formula & space group & case & functional & result & lab value \\
\hline
rock-salt CsCl & Fm-3m & - & rev-vdW-DF2 & density ρ 3.36 g/cm³ & density = 3.23 g/cm³ (halite type, high-temperature phase) \\
TaVTe & P4/nmm & - & r2SCAN+rVV10 & max. atomic moment 0.95 Bohr magnetons; magnetization 0.00 T; absolute spin polarisation at the Fermi level 0.0 %; energy by which FM order is favored over the best competing order -24.9 meV per magnetic atom & - \\
NaO2H & P2_1 & - & DFT-HSE06 & calculated Eg^dir 5.07 eV; density ρ 2.31 g/cm³ & - \\
KTeO2F & P2_1/m & - & DFT-HSE06 & calculated Eg^dir 4.46 eV & - \\
orthorhombic platinum silicide & Pnma & - & PBEsol, harmonic & lowest Γ-point optical phonon frequency (PBEsol, negative if imaginary) -3 cm-1; GGA-PBEsol frequency of the top Gamma-point phonon excluding the LO shift 408 cm-1; lowest cell-doubling zone-boundary phonon frequency from PBEsol (imaginary frequencies given as negative) 35 cm-1; maximum phonon frequency (PBEsol) 417 cm-1 & - \\
UReB2 & Pnma & - & DFT-r2SCAN & calculated bandgap energy 0.0 eV & - \\
BaMg3Ge2 & P4/nmm & - & HSE06 with spin-orbit coupling & bandgap calculated using HSE06 with SOC 0.00 eV; signed inversion gap at the HSE06 level (positive if normal, negative if inverted) -0.27 eV & - \\
C15 CaAl2 & Fd-3m & wavelength: 250, thickness: 10 & PBEsol, for the best-conducting or the mean polarisation & lowest plasmon resonance energy (max-conductivity or avg. polarization) 12.81 eV & - \\